Calculated properties

| Crystal | Space group | Functional | Remark | net magnetic moment μ [μB per atom] |
|---|---|---|---|---|
| Al<sub>2</sub>Mn<sub>3</sub>Fe | #123 | DFT (r2SCAN) | doubtful: two programs disagree under PBEsol | 2.0 |